- TiTa₂Ir [Ama2, orthorhombic]: DFT-r2SCAN (remark: metallic, and in good metals electrons carry most of the heat) B/G 2.14, longitudinal speed of sound 5.00 km/s, shear wave velocity 2.68 km/s, average acoustic velocity 3.00 km/s, Debye temperature θD 351 K, theoretical minimum κL 0.89 W m-1 K-1
- SrCePuN₃ [P2₁/m, monoclinic]: DFT-r2SCAN E_hull 83 meV per atom, atomisation energy per atom 5.27 eV/atom, mass per unit volume 8.42 g/cm^3, formation energy per atom including spin-orbit coupling -1.394 eV/atom
- ScMg₂Zr [P4/mmm, tetragonal]: DFT-r2SCAN Sc local moment -0.08 Bohr magnetons, Zr local moment 0.23 Bohr magnetons
- Sr2ZrPt7Ge3 [I-4m2]: DFT-r2SCAN optical dielectric constant (real part, 633 nm) 0.34, dielectric loss factor ε″ at 633 nm wavelength 25
- SmPdHg [P-62m]: DFT-r2SCAN plasma energy ħω_p 3.38 eV, vF,rms 3.76 ×10⁵ m/s, ρ0 × λ 17.6 ×10⁻¹⁶ Ω m², smallest principal plasma frequency 2.82 eV, ħω_p (max) 4.29 eV, best-axis ρλ 11.8 ×10⁻¹⁶ Ω m²
- CsCaYBr₆ [P3̄1c, trigonal]: r2SCAN+rVV10 electron mass m* in the basal (ab) plane 6.7 mₑ, electron m* (∥ c) 14 mₑ
- Ca4S3Cl2 [C2/m]: r2SCAN+rVV10 density of states effective mass for electrons 0.87 mₑ, electron effective density of states (Nc) at 300 K 2e+19 per cm³, energy separation to the next conduction band 0.93 eV, effective mass (holes) 1.6 mₑ, density of states effective mass of holes 2.5 mₑ, hole effective density of states (Nv) at 300 K 1e+20 per cm³
- Cs₄Hg₂PbSn [Amm2, orthorhombic]: DFT-HSE06 theoretical energy gap 0.74 eV
- YAg2F5 [Pnma]: DFT-r2SCAN cell volume per atom 13.8 Å³/atom
- Ba₂ScHfS₆ [Fm3̄m, cubic]: r2SCAN+rVV10 average Bader charge of Ba 1.57 e, average Bader charge of Sc 1.86 e, average Bader charge of Hf 2.26 e, average Bader charge of S -1.21 e
- Mg11Rh2 [I-43m]: DFT-r2SCAN theoretical energy gap 0.00 eV
- BaAu₂Ge₂ [I4/mmm, tetragonal]: DFT-r2SCAN shortest Au–Ge bond length 2.63 angstrom, shortest Ba–Ge bond length 3.55 angstrom
- MnV3S8 [P63mc]: DFT-r2SCAN cell volume per atom 18.2 Å³/atom
- Co [Im-3m]: DFT-r2SCAN Co–Co nearest-neighbor distance 2.42 angstrom
- Y₂RuPd [Fm3̄m, cubic]: DFT-r2SCAN reflectance at 450 nm 40 %, reflectance at 550 nm 50 %, reflectance at 633 nm 58 %, reflectance at 650 nm 60 %
- Ca2Sb [I4/mmm]: r2SCAN+rVV10 E_hull 0.0 meV per atom, atomisation energy per atom 3.47 eV/atom, mass per unit volume 3.58 g/cm^3, formation energy per atom including spin-orbit coupling -1.065 eV/atom; vs expt.: Ca2Sb (I4mm): density = 3.65 g/cm³ (single crystal)